LDA on r2SCAN+rVV10 geometries predicts that an isolated slab with 6 metal-atom layers built from bulk ferroelectric Pca21 Hf₀.₅Zr₀.₅O₂ in the (100) orientation (P ∥ c, alternating Hf/Zr planes, 1×2 supercell, unpassivated, 1 Zn_Hf + 1 V_O per 51 Å² cell, dopants in the topmost cation layer of the face with the lower pre-doping vacuum level) (remark: the same calculation in r2SCAN+rVV10 missed its lab check; the doped film is only metastable with the dopants in the middle; includes a rearrangement of a face with the dopants in the middle) has a segregation energy relative to the film midplane, with E_seg < 0 meaning segregation is favourable of -1.757 eV per Zn.